Crystal, System, Method, Remark, "Calculated E_g(doped) − E_g(undoped), taken between host-like band edges [eV]"
AlAs (F-43m) with C on 1.56% of the Al sites (3.4×10²⁰ cm⁻³), "periodic array of neutral dopants, at the undoped r2SCAN lattice, no spin-orbit coupling", TASK on r2SCAN geometries, not checked against measurements; other states lie between the host-like edges, -0.034